Ga$_{4}$PdIr$_{3}$Y$_{2}$ (C222, orthorhombic), Ru substitutional on Ir (RuIr) (4-fold site), 1 of 9 replaced
functional: HSE06
N(E) within ~0.4 eV of E$_{F}$: 0.419 states/eV per atom

TaSnO$_{3}$ (C2, monoclinic)
functional: HSE06
computed energy separation between the highest filled and lowest empty states: 0.107 eV

HfRhGe (P31m)
functional: OFR2
N(E) within ~0.4 eV of E$_{F}$: 0.566 states/eV per atom

SbAsTe$_{3}$ (C2/m, monoclinic)
functional: HSE03
computed E$_{gap}$: 0.35 eV

CuPd$_{8}$La$_{3}$ (Cm, monoclinic), neutral La vacancy (VLa) (next to 1 Cu, 3 La and 12 Pd), 36-atom supercell
functional: r2SCAN
average outward displacement of the defect's nearest neighbors: -0.232 angstrom
displacement d$_{max}$ of the most displaced host atom: 2.271 angstrom

CaLiSb (Pnma, orthorhombic), Ni substitutional on Li (NiLi), 1 of 8 replaced
functional: PBEsol+SOC
remark: doubtful
total magnetization of the cell: 0.209 μ_B
maximum local spin moment: 0.100 μ_B
maximum on-site orbital magnetic moment (absolute value): 0.001 μ_B

NbFrOBr$_{4}$ (C2, monoclinic), neutral Br vacancy (VBr) (site 1 of 2), 35-atom supercell
functional: r2SCAN
remark: doubtful: the result may have an error that comes from the set-up or the analysis
maximum local spin moment: 0.363 μ_B

YOs2Si2 (I4/mmm), neutral Os interstitial, 25-atom cell
functional: r²SCAN+SOC
N(E) within ~0.4 eV of E$_{F}$: 0.494 states/eV per atom

SnAgScS$_{3}$ (Cmcm, orthorhombic), (010)-oriented surface, 13.7 Å thick film
functional: HISS
computed E$_{gap}$: 1.72 eV

HgZnS2 (Pmc21)
functional: Stillinger-Weber (force field)
Voigt–Reuss–Hill shear modulus: 21.36 GPa
aggregate Young's modulus Y (VRH): 58.42 GPa
Poisson's ratio ν$_{H}$ in the Hill approximation: 0.367
longitudinal sound velocity v$_{l}$ (polycrystalline): 4.073 km s⁻¹
shear sound speed (polycrystalline): 1.865 km s⁻¹
Θ$_{D}$ (elastic): 222.3 K

Mg2YGe2 (I4/mmm), La substituting for Y, 1 in 5
functional: r²SCAN+SOC
N(E) within ~0.4 eV of E$_{F}$: 0.384 states/eV per atom

Pd$_{5}$ZrCa$_{4}$, thin (110)-oriented layer, ≈10-Å-thick layer, film plane {110} in the underlying cubic frame, outermost Ca exchanged for La
functional: r2SCAN
work function Φ: 2.82 eV